Calculated properties

monoclinic hafnium oxide, O self-interstitial complexed with a H interstitial defect, N↑ − N↓ equivalent to 1 μB at q = +2 and 0 μB at q = +1, higher-lying local minimum at q = +1; HISS (remark: the pair isn't bound at some charges; one vibration describes it poorly; one charge is only metastable; such values missed their lab check); effective phonon energy (charge +2, along the +2/+1 configuration coordinate) 25 meV; Huang Rhys factor (charge +1, from the geometry of charge +2) 54; effective phonon energy (charge +1, along the +2/+1 configuration coordinate) 30 meV; emission width at 0 K (electron capture at charge +2) 0.41 eV
amorphous Al2O3 with 7.2 OH groups/nm², surface O atom (bonded to H and Al, and to Zr of the adsorbate; 0.5 Å below the adsorbate-free surface's top heavy atom) beside reacted ZrCp(NMe2)3 (turned into C11H24N3Zr (with H from the slab, on O)), adsorbed at an areal density of 0.45/nm²; r²SCAN on r²SCAN+rVV10 geometries (remark: one small patch, and a learned potential made the glass; the surface is metastable, as it has a lower form; other products may be lower); Bader charge of O (ground state) -1.42 e; Bader charge of O (with the core hole, counting its charge) -0.88 e
cubic Y2O3 in Ia-3, Al on Y's site next to a vacancy of O, in its lowest form at each charge; r²SCAN (remark: not checked against measurements); relaxation volume (charge +1, Fermi level at the valence band top) -14.3 Å³; relaxation volume (charge +1, Fermi level at the conduction band bottom) -10.0 Å³
gas-phase dissociative ionization e⁻ + Te(OiPr)2 → Te(OiPr) + OiPr⁺ (rearranged) + 2 e⁻; ωB97M-V//ωB97X-D3(BJ) (remark: not checked against measurements); thermochemical threshold energy at 0 K 7.97 eV
cubic boron arsenide, C substitutional on As complexed with a C substitutional on As, charge 0, Cs symmetry, local vibrational mode: the 10th highest of 12 found about its light atoms, in a phonon gap; r²SCAN (remark: the structure may be metastable in r2SCAN; further local modes may be missing); share of the mode's kinetic energy (on the defect's C with the longer distance to its nearest B) 0.34; share of the mode's kinetic energy (on a B 1.63 Å from the defect's C) 0.23; share of the mode's kinetic energy (on a B 1.62 Å from the defect's C, the higher in share of 2 such) 0.13; share of the mode's kinetic energy (on a B 1.62 Å from the defect's C, the lower in share of 2 such) 0.09; share of the mode's kinetic energy (on the defect's C with the shorter distance to its nearest B) 0.04; angle of the motion from a ⟨110⟩ direction (for the defect's C with the longer distance to its nearest B) 20 degrees
bare W2N(001) crystallizing in the tetragonal β-Mo2N type, ordered monolayer of the carboxylic acid C7H6O2 (R-COOH → RCOO* + ½ H2, R = phenyl), areal density 3.64 nm⁻², 2-molecule supercell; r²SCAN+rVV10 on rev-vdW-DF2 geometries (remark: not checked against measurements); work function of the uncoated surface 3.92 eV
gaseous Mg(NEt2)(OH), name: (diethylamido)(hydroxo)magnesium; binary-encounter-Bethe (BEB) theory on G0W0 levels//ωB97X-D3(BJ) (remark: not checked against measurements); electron-impact ionization rate coefficient (Maxwellian electrons, kT = 2 eV) 7.8e-16 m³/s; electron-impact ionization rate coefficient (Maxwellian electrons, kT = 3 eV) 5e-15 m³/s; electron-impact ionization rate coefficient (Maxwellian electrons, kT = 5 eV) 2.9e-14 m³/s; electron-impact ionization rate coefficient (Maxwellian electrons, kT = 10 eV) 1.4e-13 m³/s
reaction N2H4* → 2 NH2* on Ru(10-15) precovered with 1.8 PhEt per nm², 1.69 nm² cell, PhEt: ethylbenzene; optB88-vdW//rev-vdW-DF2 (remark: not checked against measurements); reaction energy (each species adsorbed separately) -2.65 eV
diamond (carbon), substitutional Ga, charge +1, spin 1, about C3v symmetry, nucleus: C with 3 C at 1.51 Å and 1 Ga at 1.76 Å, 2.95 Å from the atom with the most spin; DD-PBE0 on HSE06 geometries (remark: probably depends on the cell's size); isotropic ¹³C hyperfine coupling a -3.67 MHz; axial ¹³C hyperfine coupling b (A∥ = a + 2b) -0.64 MHz; net spin on the atom (in its Voronoi cell) 0.009 electrons
the aqueous cleavage of the Si-O bond of SiF3-OPO(OH)2 (a cluster model of phosphosilicate glass) by water (helped by H3PO4), 3 further explicit waters, etchant at 1 mol/L, associative path; ωB97M-V/C-PCM//B3LYP-D4 (remark: this method missed its lab check); Gibbs energy barrier at 25 °C (largest rise from the reactants or any minimum reached first, even off the path) 59.0 kJ/mol; log10 of the Eyring rate per bond in s⁻¹ (25 °C, 1 mol/L of etchant) 2.5
bare Al(111), ordered monolayer of the phosphonic acid C18H39O3P (R-PO(OH)2 → RPO3H* + ½ H2, R = octadecyl), 3.63 molecules per nm², 1 per cell; rev-vdW-DF2 (remark: not checked against measurements); work function of the uncoated surface 4.27 eV
amorphous In-Ga-Zn oxide (In:Ga:Zn = 1:1:2), Zn atom (bonded to 4 O; 2.45 Å from the defect) at two interstitial H from a split H2 (charge 0; as one H on metal and a hydroxyl; the metals nearest to either H are Zn at 1.6 Å, Zn at 2.5 Å, In at 2.6 Å, In at 2.6 Å and In at 2.8 Å); r²SCAN (remark: such values missed their lab check; a learned potential made the glass); quadrupole coupling C_Q of ⁶⁷Zn 26.6 MHz; field-gradient asymmetry η 0.75
adsorbed CH3Cl on the Al/Cu-terminated (001) facet of the η2 phase of CuAl (lattice parameters a > c > b); detailed balance with unit sticking on optB88-vdW//rev-vdW-DF2 (remark: the same calculation in rev-vdW-DF2 missed its lab check on binding energies); log10 of the desorption rate constant in s⁻¹ (200 °C) 10.2; log10 of the desorption rate constant in s⁻¹ (300 °C) 10.9; log10 of the desorption rate constant in s⁻¹ (400 °C) 11.4
N on O's site near the interface of amorphous HfO2 on amorphous InGaZn4O7, 2.9 Å into the amorphous InGaZn4O7 from interface 2, at a site bonded to 1 Ga + 3 Zn, Fermi level at the VBM of amorphous InGaZn4O7, against N2 molecules and O2 molecules; HISS (remark: one site in one model; includes a wider rearrangement of the stack; not converged with the cell's size; its depth differs with its charge; not checked against measurements); formation energy (charge +5) -7.39 eV; formation energy (charge +4) -6.06 eV; formation energy (charge +3) -3.52 eV; formation energy (charge +2) -0.41 eV; formation energy (charge +1) 2.29 eV
amorphous In-Zn mixed oxide with a molar In-to-Zn ratio of 5:1, nearest metal to an H on metal at an O vacancy holding two H (charge +2); r²SCAN ΔSCF (remark: not checked against measurements; a learned potential made the glass; without the cell's charged background, about 0.2 eV higher per unit of positive charge; some sites include a lasting rearrangement of the glass); core-level In 3d binding-energy shift (relative to its element's mean in the defect-free film, mean over 4 sites where that is In) 0.40 eV; core-level In 3d binding-energy shift (relative to its element's mean in the defect-free film, lowest of 4 sites where that is In) 0.13 eV; core-level In 3d binding-energy shift (relative to its element's mean in the defect-free film, highest of 4 sites where that is In) 0.62 eV
Si(100)-2×1 surface saturated with H–Si–Si–NH2 dimers, all oriented the same way within a row, Ga atom (bonded to 3 C, and to N of the surface) of intact adsorbed GaEt3, adsorbed at an areal density of 0.85/nm²; r²SCAN on r²SCAN+rVV10 geometries; Bader charge of Ga (ground state) 1.27 e; Bader charge of Ga (with the core hole, counting its charge) 1.52 e; adsorbate's gain of Bader electrons with the core hole (which overstates the charge transfer) 0.16
amorphous In-Ga-Zn oxide (In:Ga:Zn = 4:1:1), O atom (bonded to 1 In and 2 Zn; 3.40 Å from the defect) at an O vacancy (charge 0; the missing O was bonded to 2 In and 1 Ga; nearest metals In at 1.3 Å, In at 1.9 Å, Ga at 2.6 Å, Zn at 3.1 Å and In at 3.9 Å); HSE06 on r²SCAN geometries (remark: such values missed their lab check; a learned potential made the glass); quadrupole coupling C_Q of ¹⁷O 5.71 MHz
a-In–Ga–Zn–O with cation ratio In:Ga:Zn = 1:1:4, O atom (bonded to 1 Ga and 3 Zn at 1.86 to 2.10 Å), pristine structure from quench run 5; r²SCAN with semicore states (remark: such values missed their lab check; a learned potential made the glass); quadrupole coupling C_Q of ¹⁷O 4.22 MHz
elementary step TaI2* → TaI* + I* on the Al-terminated (110) surface of Al3Ta at a preadsorbed Al coverage of 17.2 nm⁻², supercell area of 1.4 nm²; RPBE//rev-vdW-DF2 (remark: the surface itself rearranges; an adsorbed state may be short-lived; the top lies below the separated reactants or products); activation barrier from the adsorbed reactant 0.09 eV
Si–H oxidation reaction of SiH2(OH)-H with the HO2⁻ ion in aqueous solution, multistep oxidation in 1 M etchant with 3 extra explicit solvent waters; PBE0-D3(BJ)/SMD//B3LYP-D4 (remark: this method missed its lab check; the change with temperature is unreliable); log10 of the Eyring rate per bond in s⁻¹ (80 °C, 1 mol/L of etchant) 5.0
Y-O bond breaking by HF(aq) in Y2O3 modeled as an YCl2(H2O)-OY(OH)2(H2O) cluster, alternative path (not the lowest found) with the incoming ligand adding to the metal first, 3 extra explicit waters, 1 M etchant; ωB97M-V/C-PCM//B3LYP-D4 (remark: this method missed its lab check; the metal has fewer neighbors than in many solids, so may react far more easily than its film; the metal may hold too few waters; ωB97M-V's barriers on metals are below measured ones; forms with a further bridge, which can be much lower, were left out); Gibbs energy barrier at 25 °C (largest rise from the reactants or any minimum reached first) 99.1 kJ/mol
clean β-Si3N4(10-10) slab, surface Si atom (bonded to 3 N; 0.1 Å below the adsorbate-free surface's top heavy atom; one of 2 alike) beside reacted WF6 (split into F4W (on N) and 2 × F (on Si)), adsorbed at an areal density of 0.76/nm²; HSE06 ΔSCF on r²SCAN+rVV10 geometries (remark: its lab check passed, but had no case like this; other products may be lower); core-level Si 2p3/2 binding energy (from the vacuum level of the adsorbate-free surface, calibrated to one measured line) 108.64 eV; core-level Si 2p3/2 binding-energy shift (relative to the substrate's own line) 1.20 eV
N out-diffusion at Si-terminated NbSi2(10-12), least strongly bound atom of the N adlayer (4.9 nm⁻², 5 per cell), from its lowest-energy site within 2.15 Å below the surface to its lowest-energy adsorption site, other adatoms remaining on the surface; r²SCAN+rVV10 + harmonic transition-state theory on rescaled rev-vdW-DF2 geometries and vibrations (remark: not checked against measurements); log10 of the rate constant in s⁻¹ (200 °C) 5.7; log10 of the rate constant in s⁻¹ (300 °C) 7.0; log10 of the rate constant in s⁻¹ (400 °C) 7.9
Mg substituting for Cu at the Σ5 (210)[001] symmetric tilt grain boundary in fcc Cu, one Mg atom per 0.14 nm² of boundary, pulled along its normal at 0 K with the lateral lattice held, 30-site bicrystal 3.6 Å across at its narrowest with boundaries 12 Å apart; RPBE (remark: not checked against measurements); change in the ideal tensile strength from the clean boundary's -26.8 %